DFT results

Crystal; Symmetry; Case; Functional; Remark; Magnetic moment [Bohr magnetons per atom]
FePt2Ni; -; (100) film, about 9 Å thick, with Co for the outermost Fe; DFT-PBEsol; -; 1.01
NaCuF3; Pnma; (001) surface, 5.4 Å film; PBEsol+U; doubtful: the run may have ended in a false, metastable or unconverged electronic or spin state; 0.00
vanadium monoxide (11-20); R-3m, #166; 6.6 Å thick; DFT-r2SCAN; -; 1.50
rubidium sodium manganese hydride Rb2NaMnH6; P-3m1, #164; -; DFT-HSE06; -; 0.20
strontium chromium oxide Sr3Cr2O8; C2, #5; (100)-oriented surface, 4.3 Å thick; DFT-PBEsol; -; 0.15
intermetallic V2FePt6; P-62m, #189; -; r²SCAN+rVV10; not the ground state; 0.31
Ti3Fe4Ga; P4/mmm; (110) surface, 8.2 Å film; DFT-r2SCAN; doubtful; 0.50
NaCl-type plutonium monoantimonide (001); -; 9.2 Å thick; WC; -; 2.52
MnBiSe2Br (001); Pnma, #62; 12.7 Å thick; DFT-PBEsol; not the ground state; 0.99
intermetallic WIr3Co2 (110); C2/m, #12; 10.1 Å thick; DFT-HSE06; -; 0.82
rubidium potassium osmium oxide RbK2OsO4; I-4m2, #119; (100)-oriented surface, 15.8 Å thick; DFT-r2SCAN; -; 0.12
TmSb; Fm-3m; -; PBEsol+U+SOC; -; 0.85
gadolinia; -; slab cut parallel to the (11-20) plane, thickness ≈ 7 Å, La substituted for the outermost Gd; DFT-HSE06; -; 1.40
intermetallic Ru2Co (0001); P-3m1, #164; 12.6 Å thick; DFT-r2SCAN; -; 1.01
intermetallic CoPdAu2Ni3; Imm2, #44; -; DFT-r2SCAN; -; 0.60
CmO; Fm-3m; -; PBEsol+U; not the ground state; 3.48
intermetallic Nb2Fe (100); I4/mcm, #140; 6.0 Å thick; DFT-PBEsol; -; 0.09
intermetallic Pd2NiAu; P4/mmm, #123; -; r²SCAN+rVV10; -; 0.39
Cs2RbCr3Se6; Cm; -; DFT-r2SCAN; -; 0.75
Co2Ni8Zn; C2/m; (100) surface, 18.2 Å film; HISS; doubtful: the cells may be in different spin or electronic states, so their differences needn't come from the stated change; 0.95
Fe5Sb3As; Imm2, #44; -; DFT-HSE06; -; 1.50
intermetallic RuCo2Al3 (110); P4/mmm, #123; 4.1 Å thick; DFT-HSE06; doubtful; 0.56
dysprosium thallium selenide DyTlSe2; R-3m, #166; -; LDA+U; -; 1.20
vanadium bismuth oxide VBiO3; Pnma, #62; (100)-oriented surface, 11.2 Å thick; LDA+U; -; 0.40
ZrMoO4; I41/amd; (110) surface, 7.0 Å film; TM; -; 0.33
MnIr2Al3; P4/mmm; (110) surface, 8.3 Å film; mBEEF; -; 0.64
intermetallic Pt2NiCu5 (11-20); R3m, #160; 6.6 Å thick; DFT-PBEsol; -; 0.11
copper nickel vanadium oxide CuNi3V4O14; P1, #1; -; DFT-HSE06; -; 0.32
ytterbium cobalt nickel silicide Yb2CoNi3Si4; C222, #21; -; DFT-r2SCAN; 4f moments left out; 0.12
LiHoSe2; R-3m; -; DFT-r2SCAN; -; 1.00
PtNi3; C2/m; (010) surface, 5.2 Å film; DFT-PBEsol; -; 0.65
intermetallic Ti3VFe4; P4/mmm, #123; -; DFT-PBEsol; -; 0.07